Formula, Symmetry, Case, Method, Remark, ΔE_f [eV]
Nb2AsP, "Imm2, no. 44", "neutral missing As atom (v_As), 36-atom supercell, referenced to the pure elements", DFT-PBE, -, 3.72
TiNiCd, P-62m, "neutral Ti vacancy, 27-atom cell, from the pure elements", SevenNet-0 (machine-learned potential), doubtful: it relaxed to a cell whose proportions differ from the given one's by over 8%, 0.49
NbCo2, "Fd-3m, no. 227", "neutral missing Nb atom (v_Nb), Co-rich environment, 24 atoms per supercell", RPBE, doubtful: it includes the strain energy of another functional's geometry, 1.47
In2GaAlO6, "P-6m2, no. 187", "neutral missing O atom (v_O) (next to 1 Al), 30-atom supercell, referenced to the pure elements", PBE+D3(BJ), doubtful: it includes the strain energy of another functional's geometry, 4.66
Sn2GeSi3N8, Pm, "neutral Si vacancy (site 2 of 3), 28-atom cell, from the pure elements", DFT-PBE, -, 9.00
CdSnO3 (cadmium metastannate), "R32, no. 155", "neutral missing O atom (v_O) (4-fold site), 30-atom supercell, referenced to the pure elements", DFT-PBEsol, -, 3.41
Au₂RbK, Fm3̄m, "neutral Rb antisite on the K site, relative to the pure elements, supercell of 32 atoms", PBE+D3, doubtful: it includes the strain energy of another functional's geometry, -0.08
RbNbO3 (rubidium niobate), "P4mm, no. 99", "neutral interstitial Rb (Rb_i), 30-atom supercell, referenced to the pure elements", DFT-PBE, -, 3.02